Calculated properties

## Ba-Sr-Pd compound BaSr<sub>2</sub>Pd (space group Cmcm, orthorhombic)
MACE-MPA-0 (machine-learned potential) results
remark: without LO-TO splitting
top optical phonon: 114 cm-1

## VSCl (space group C2/m, monoclinic), ultrathin sheet, 2 monolayers
r2SCAN+D3(BJ) results
cleavage energy: -0.91 J/m2

## Ti-Pd-Zn compound TiPd<sub>2</sub>Zn (space group I4/mmm, tetragonal)
HSE06 results
elastic constant C44: 87.04 GPa
Poisson's ratio (Hill average): 0.331

## Sr-Mg-Au compound Sr<sub>2</sub>MgAu (space group P4/mmm, tetragonal), (110)-oriented surface, 8.1 Å slab
HSE06 results
remark: doubtful: it includes the strain energy of another functional's geometry
surface energy: 0.48 J/m2

## La-Rh-Sn compound LaRhSn<sub>2</sub> (space group Cmcm, orthorhombic), (001)-oriented surface, 4.6 Å slab
HSE06 results
work function: 3.99 eV

## SnGe<sub>4</sub>C (space group I-4m2, tetragonal)
PET-OMAD-S (machine-learned potential) results
lowest optical phonon at the zone centre (negative if imaginary): 54.23 cm⁻¹

## Ca<sub>4</sub>Cu<sub>3</sub>AgTe<sub>4</sub>F<sub>4</sub> (space group I-42m, tetragonal)
r2SCAN results
remark: doubtful
hole mass (harmonic mean over directions): 0.548 m_e

## GaAl<sub>2</sub>N<sub>3</sub> (gallium aluminum nitride) (space group I-4m2, tetragonal), (100)-oriented surface, 7.8 Å slab
HISS results
remark: doubtful: it includes the strain energy of another functional's geometry
surface energy: 2.41 J/m2

## Y3AuAl3Ge2 (space group P31m), Hf substituting for Y, 1 in 9
r2SCAN results
density of states within about 0.4 eV of the Fermi level: 0.425 states/eV per atom

## Cd5S2Se3 (space group R3m), (11-20) surface, 6.3 Å film
rev-vdW-DF2 results
remark: doubtful: it includes the strain energy of another functional's geometry
surface energy: 0.47 J/m2

## CsKNa2Te2 (space group P-3m1), (10-10) surface, 9.3 Å film
mBEEF results
remark: doubtful: it includes the strain energy of another functional's geometry
surface energy: 0.50 J/m2

## RaAg2SnS4 (space group I222), (010) surface, 10.8 Å film
HSE06 results
calculated band gap: 2.32 eV